Calculated properties

1. monoclinic indium gallium zinc oxide (P2/m), Hf–vacancy complex (Hf_{In}–Vac_{Ga}), with its cations ordered, in its lowest form at each charge: HSEsol (remark: not checked against measurements) algebraically smallest eigenvalue of Pij, the elastic dipole tensor, in the -2 charge state with EF at the valence-band edge (positive if the crystal expands) -6.1 eV, intermediate principal value of the elastic dipole tensor (positive = expansive) for charge state -2, Fermi level at the VBM 5.0 eV, elastic dipole tensor, max. principal value (q = -2, EF at VBM, > 0 for expansion) 11.5 eV
2. a-HfO2 with a surface OH coverage of 6.7 per nm², reaction C3H9Si* + H2O → C3H10OSi + H* at a full inhibitor layer of hexamethyldisilazane (bound by SiMe3(NHSiMe3) + H* → SiC3H9* + SiC3H11N; 2.5 per nm²), 1.19 nm² cell, gas at 10 Pa: transition-state theory on optB88-vdW//r2SCAN+rVV10 (remark: r2SCAN+rVV10 missed its lab check on layers' densities and losses; one patch of a glass that a learned potential made; with estimated vibrations) log10(k/s⁻¹) from the adsorbed state at 250 °C -7.5
3. amorphous SiO2 with 4.1 OH per nm², reaction O-[C4H12NSi]* + MoCp2H2 → O-MoH(C5H5)2* + [C4H12NSi]H (MoCp2H2 = bis(cyclopentadienyl)dihydridomolybdenum) at a full inhibitor layer of bis(dimethylamino)dimethylsilane (bound by SiMe2(NMe2)2 + H* → SiC4H12N* + C2H7N; 2.1 per nm²), less one molecule per cell,, 1.45 nm² cell: r2SCAN+rVV10 (remark: an unconfirmed saddle; one patch of a glass that a learned potential made; the reference layer relaxed to a lower form; the slab has a lower form) Bader charge of the reacting O atom at the transition state -1.58 e, Bader charge of the reacting Si atom at the transition state 2.95 e, Bader charge of the reacting Mo atom at the transition state 1.47 e, Bader charge of the reacting H atom at the transition state -0.66 e
4. diamond cubic elemental silicon, Ga–Pt complex (Ga_{Si}–Pt_{Si}), net spin 0 μB at charge +1 and 1 μB at charge 0: HISS + one-dimensional multiphonon theory with HSE06 coupling (remark: from an extrapolated curve; such values missed their lab check badly, and real capture can be far faster) direct multiphonon-emission cross section for valence-band hole capture at 300 K, q = 0 1e-17 cm²